t-ZrO$_2$ (100) slab in vacuum (P42/nmc, 12 cation layers), indexed on a 3.6 × 3.6 × 5.2 Å cell, bare / one-shot HSE06 on r2SCAN+rVV10 orbitals and geometries (remark: not checked against measurements; the k-mesh can miss a band edge) / two-surface average ionization energy (IE) 6.67 eV / mean of the top- and bottom-surface EAs 1.52 eV / theoretical electronic band gap (counting any surface states) 5.2 eV
free-standing (100) slab of polar orthorhombic (Pca21) Hf$_{0.5}$Zr$_{0.5}$O$_2$ with 6 cation layers, polar axis c, Hf and Zr in alternate planes, with 1 H2O taken up on each face per 26 Å² cell / one-shot HSE06 on r2SCAN+rVV10 orbitals and geometries (remark: not checked against measurements; sensitive to the arrangement of H; the k-mesh can miss a band edge) / ionization potential (IP) on the positive-polarization side 7.69 eV / ionisation energy I of the surface with negative bound charge 7.90 eV / electron affinity (positive polarization face) 2.05 eV / χ (P⁻ surface) 2.25 eV / theoretical electronic band gap (counting any surface states) 5.6 eV
m-HfO$_2$ (011) slab in vacuum (P21/c, 8 cation layers), with 5 H2O taken up on each face per 37 Å² cell / r2SCAN+rVV10 (remark: the same calculation in HSE06 missed its lab check; some molecules are loosely bound and turn easily; sensitive to the arrangement of H; the k-mesh can miss a band edge) / ionization energy from the bulk VBM averaged over both surfaces 5.46 eV
a free-standing (11-20) film of 5 cation layers cut from hexagonal (P-3m1) La2O3, indexed on a 3.9 × 3.9 × 6.1 Å cell, bare / r2SCAN+rVV10 (remark: not checked against measurements; the k-mesh can miss a band edge) / two-surface average ionization energy (IE) 4.07 eV / mean of the top- and bottom-surface EAs 0.94 eV / theoretical electronic band gap (counting any surface states) 3.1 eV
substrate-free brookite-type TiO$_2$ film ((001) orientation, 5 cation layers), indexed on a 9.2 × 5.4 × 5.1 Å cell, bare / r2SCAN+rVV10 (remark: not checked against measurements; the k-mesh can miss a band edge) / two-surface average ionization energy (IE) 7.55 eV / mean of the top- and bottom-surface EAs 4.74 eV / theoretical electronic band gap (counting any surface states) 2.8 eV